Calculated properties

## La4Au2Zn3Ag3 (Fmm2)
HSE results
remark: doubtful: the cell and its end members may not have kept one structure
formation energy referenced to the Pmm2 phases of La2AuAg3 and La2AuZn3: -14.93 meV/atom